Calculated properties

compound  space group  functional  average linear thermal expansion coefficient from 300 to 1000 K calculated with r2SCAN [10⁻⁶/K]  thermal pressure coefficient αK_T at room temperature calculated with r²SCAN [MPa/K]  thermodynamic Gruneisen parameter γth at room temperature from the r2SCAN meta-GGA  αV/3 at room temperature (r2SCAN) [10⁻⁶/K]
Bi4As2Se3  P-3m1  r2SCAN+rVV10, quasi-harmonic to first order  16.8  1.93  1.34  16.6